Computed values

## Rh2WO6 (P42/mnm), interstitial F
r2SCAN results
F–host binding energy for a single guest atom: -0.80 eV
relaxation volume Ω<sub>rel</sub> of an interstitial fluorine atom: 0.2 Å³
M<sub>tot</sub>(host cell + one F atom) − M<sub>tot</sub>(host cell): 0.00 μB

## Hg<sub>2</sub>CdTe<sub>2</sub>S (Cmc2<sub>1</sub>, No. 36), interstitial F atom
r2SCAN+rVV10 results
remark: may include the filling of a band
F–host binding energy for a single guest atom: 1.92 eV

## ScNiP (Pnma, No. 62), interstitial F atom
r2SCAN results
F–host binding energy for a single guest atom: 1.43 eV
relaxation volume Ω<sub>rel</sub> of an interstitial fluorine atom: 14.0 Å³
M<sub>tot</sub>(host cell + one F atom) − M<sub>tot</sub>(host cell): 0.00 μB

## beta-NaFeO2-type magnesium tin nitride, interstitial F atom
r2SCAN results
F–host binding energy for a single guest atom: 0.98 eV
relaxation volume Ω<sub>rel</sub> of an interstitial fluorine atom: 10.9 Å³
M<sub>tot</sub>(host cell + one F atom) − M<sub>tot</sub>(host cell): 1 μB